First-principles data

compound, space group, theory, remark, energy of mixing from Ba2SrTi3O9 and Ba2SrHf3O9 in the Cmmm structure [meV/atom]
Ba2SrHf2TiO9, Cmmm, MACE-MPA-0 (machine-learned potential), doubtful: the cell and its end members may not have kept one structure, 5.042
Ba2SrHfTi2O9, Cmmm, MACE-MPA-0 (machine-learned potential), doubtful: the cell and its end members may not have kept one structure, 9.199